DFT results

Crystal & Space group & Method & Excess enthalpy over a mechanical mixture of Pmm2 In$_{3}$AlAs$_{4}$ and Pmm2 In$_{3}$AlSb$_{4}$ [meV atom⁻¹] \\
\hline
In3AlSb2As2 & Pmm2 & LDA & 22.35 \\